Simulation summary

When a neutral vacant Bi site in strontium bismuth oxide (SrBi₂O₆) in No. 162 (27 atoms per supercell, pure elements as reference) is calculated with r²SCAN, the formation energy is 8.8 eV. When Ag2SbS3 in Imm2 is calculated with GGA-PBEsol (remark: doubtful: the cell's symmetry or starting geometry may have kept it from a lower structure), the density of states within about 0.2 eV of the Fermi level is 0.257 states/eV per atom. When neutral Pb on the Te site (site 1 of 7) in Pb₄Sn₄SeTe₇ in No. 8 (cell size N_atoms = 48) is calculated with r²SCAN (remark: doubtful: the cells may differ in a second way, such as a distortion that only some of them made, so their differences needn't come from the stated change), the mean outward shift of the defect site's first shell of neighbours is -0.040 Å and the largest shift of a host atom is 0.248 Å. When a 2D form of manganese sulfide (MnS₂) in No. 164 (3-layer-thick film) is calculated with rVV10, the work function is 5.9 eV. We ran PBEsol+DMFT on Mn2CuAs2O8 in P-1 and found that its theoretical band gap is 3.6 eV. When the (11-20) surface of FeCo7 in P-6m2 (3.7 Å film) is calculated with HSE, the theoretical band gap is 0.0 eV. We ran r²SCAN on P substituting for C in SnSi₄CGe₄ in No. 119 (on 1 of 5 sublattice sites) and found that its density of states within about 0.4 eV of the Fermi level is 0.143 states/eV per atom. We ran r²SCAN on Sc substituting for Y in LaYSeS in No. 160 (on 1 of 7 sublattice sites) and found that its lattice constant a is 4.065 Å, its lattice constant c is 20.50 Å, its mean distance from the doped site to its 6 nearest neighbours is 2.755 Å and its change in volume per atom is -1.013 %. We ran GGA-PBEsol on a neutral vacant Cs site in Cs₂TcCl₄I₂ in No. 139 (cell size N_atoms = 36) and found that its density of states within about 0.4 eV of the Fermi level is 0.827 states/eV per atom. We ran r²SCAN on neutral interstitial Sn in ordered Sn₀.₁₈₇₅Ge₀.₁₈₇₅Si₀.₆₂₅ in No. 8 (32 atoms per supercell, pure elements as reference) and found that its formation energy is 3.6 eV. We ran r2SCAN+rVV10 on orthorhombic PdGe and found that its density of states within about 0.4 eV of the Fermi level is 0.270 states/eV per atom. We ran HSE on cesium lithium molybdenum oxide (CsLiMoO₄) in No. 173 (remark: doubtful) and found that its hole mass (harmonic mean over directions) is 5.074 m_e. When Sc6Ge2PS3 in C2/m is calculated with HSE03, the density of states within about 0.4 eV of the Fermi level is 0.196 states/eV per atom. We ran GGA-PBEsol on the (311) surface of IrSn2 in Fm-3m (9.6 Å film) and found that its surface energy is 1.3 J/m2. We ran HSE on Ta₄ScV₇ intermetallic in No. 20 (middle dopant pair) (remark: doubtful: the average over energy may be far from the value at the Fermi level itself, and can even change the other way) and found that its density of states within about 0.4 eV of the Fermi level is 0.786 states/eV per atom. We ran SCAN+rVV10 on ordered Mg₀.₅Zn₀.₅La in No. 225 and found that its density of states within about 0.2 eV of the Fermi level is 0.967 states/eV per atom and its mean Fermi velocity is 3.463 10⁵ m/s.